Calculated properties

C₁₃H₆F₄O₄Se (P2₁2₁2₁, no. 19) / HSE06+D3(BJ) / lowest optical phonon at the zone centre (negative if imaginary): 10.84 cm⁻¹
Cd2Be3O5 (I-4m2) / MACE-MPA-0 (machine-learned potential) / lowest optical phonon at the zone centre (negative if imaginary): 58.42 cm⁻¹